Computed values

| crystal | symmetry | case | functional | remark | result |
|---|---|---|---|---|---|
| C | Fd-3m | Ge on C's site, neutral | PBEsol (partly with r²SCAN force constants) + T-matrix and Boltzmann transport | the same calculation in r2SCAN missed its lab check | κ_L at room temperature with 1 × 10¹⁷ defects/cm³ 2290 W/mK; lattice thermal conductivity (LTC) with 1 × 10^18 defects/cm^3 at room temperature 2130 W/mK; lattice thermal conductivity (LTC) with 1 × 10^19 defects/cm^3 at room temperature 1510 W/mK; lattice thermal conductivity κ_L (300 K, 1e20 defects/cm³) 585 W/mK |
| one K atom on free-standing pristine monolayer 1H-MoSe2 | - | where it lands | r²SCAN+rVV10 | the spin state depends on the k-mesh | Hirshfeld spin moment of K 0.00 μ_B; total magnetic moment 1 μ_B |
| isolated neutral Y–Pd diatomic system | - | lowest-lying state found, classical elastic scattering, repulsive part of the interaction, Pd initially at rest, vs. Y lab kinetic energy | scalar-relativistic r²SCAN | not checked against measurements | nuclear stopping cross-section S_n(E) at E = 184 eV 417 eV Å²; nuclear stopping cross-section S_n(E) at E = 551 eV 827 eV Å²; nuclear stopping cross-section S_n(E) at E = 1835 eV 1600 eV Å²; nuclear stopping cross-section S_n(E) at E = 5506 eV 2530 eV Å² |
| H-free amorphous silicon oxycarbide with 9 at.% C (Si42C10O64 model) | - | reaction Si-C + HF → Si-F + H-C of one molecule with one Si-C bond, at one 1.89 Å bond picked as typical, with the attacked Si bonded to 2 O and 2 C, and the leaving C to 4 Si at angles of 82°, 112° and 120° to the bond, with the molecule beside it, before it reacts | r²SCAN+rVV10 | the glass is a bond-switching model | Bader charge on the attacked Si atom 3.04 e; q_Bader(leaving C) -2.74 e; q_Bader(F of the molecule) -0.79 e; net atomic charge of the transferred H from Bader analysis 0.76 e |
| amorphous In-Zn oxide (In:Zn = 1:3) | - | Zn atom (bonded to 4 O; 3.88 Å from the defect) (the lower in coupling of 2 such) at an O vacancy (charge 0; the missing O was bonded to 1 In and 3 Zn; nearest metals Zn at 1.4 Å, Zn at 1.8 Å, In at 2.0 Å, Zn at 2.5 Å and Zn at 3.1 Å) | LAK on r²SCAN geometries | such values missed their lab check; a learned potential made the glass; the structure isn't a minimum in HSE06 | ⁶⁷Zn quadrupolar coupling constant C_Q -22.3 MHz |
| amorphous SiO2 with 4.1 OH per nm² | - | reaction [CH3O3S]* + Ru(EtCp)2 → EtCp* + [CH3O3S]Ru(EtCp) (Ru(EtCp)2 = bis(ethylcyclopentadienyl)ruthenium) at a full inhibitor layer of methanesulfonic acid (bound by MeSO3H + OH* → CH3SO3* + H2O; 3.4 per nm²), 1.45 nm² cell, gas at 10 Pa | transition-state theory on r²SCAN+rVV10 | not checked against measurements; from a constrained structure, not a true saddle; one patch of a glass that a learned potential made; the constraint may raise the top; the slab has a lower form; with estimated vibrations | log₁₀ of the Arrhenius prefactor for the surface reaction starting from the adsorbed state, in s⁻¹, at 250 °C 11.1; log10 k_fwd (k_fwd in s⁻¹, adsorbed reactant) at 250 °C -25.0 |
| InGaZnO4 in a low-density amorphous state at 5.24 g/cm³ | - | Ga atom (bonded to 4 O; 3.35 Å from the defect) at interstitial H (charge +1; as a hydroxyl; nearest metals In at 2.4 Å, In at 2.6 Å, Ga at 2.9 Å, Ga at 3.0 Å and Zn at 3.2 Å) | DFT-r2SCAN | not checked against measurements; a learned potential made the glass; without the cell's charged background, about 0.2 eV higher per unit of positive charge; with the core hole its sign may differ | ΔE_B(Ga 1s, initial state) with respect to the pristine-film Ga average -0.48 eV; initial-state Ga 1s core-level binding energy shift relative to the same atom in the defect-free structure 0.15 eV |
| Br⁻ formation from gaseous SnHBr2 by electron-induced ion-pair dissociation, leaving SnHBr⁺ | - | - | B2GP-PLYP-D3(BJ)//ωB97X-D3(BJ) | not checked against measurements | thermodynamic energy threshold E_thr at 0 K 7.59 eV |